Computed values

According to r2SCAN meta-GGA, tetragonal Mn$_{3}$Er$_{2}$Si$_{5}$ (P4/mnc, No. 128) has an avg. Im ε$_{inter}$ for λ from 800 to 2500 nm of 31.
At the r2SCAN meta-GGA level, tetragonal AlMn$_{2}$V$_{3}$ (P4mm, No. 99) shows an avg. Im ε$_{inter}$ for λ from 800 to 2500 nm of 33.
At the r2SCAN meta-GGA level, tetragonal Al$_{2}$Cu$_{2}$IrNiTi$_{2}$ (P-4m2, No. 115) shows an avg. Im ε$_{inter}$ for λ from 800 to 2500 nm of 25.
According to r2SCAN meta-GGA, orthorhombic Ga$_{2}$AuTi (Cmcm, No. 63) has an avg. Im ε$_{inter}$ for λ from 800 to 2500 nm of 38.